Simulation summary

We ran HISS+SOC on SnPbS2 (C2/m) (remark: doubtful: the gap is so narrow that the bands may be crossed or inverted) and found that its theoretical electronic band gap is 0.14 eV. Measurements on SnPbS2 (Pnma) find an optical gap of 1.05 eV.
When the (001) surface of CsTeSe3 (P21/c) (13.1 Å film) is calculated with PET-OMAD-S (machine-learned potential), the surface energy σ is 0.14 J/m².
We ran DFT (r2SCAN) on a copper atom occupying an iridium lattice site in Pd4IrMg5 (P4/mmm) (1 in 4) and found that its unit-cell edge length a is 3.176 Å, its unit cell dimension c is 15.34 Å, its average distance from the dopant site to its 8 nearest neighbors is 2.712 Å and its relative change in volume per atom is 0.124 %.
We ran DFT (PBEsol) on a neutral vacancy on the tantalum sublattice in AgTaS2 (P63/mmc) (32-atom cell, from the pure elements) and found that its defect formation energy is 4.96 eV.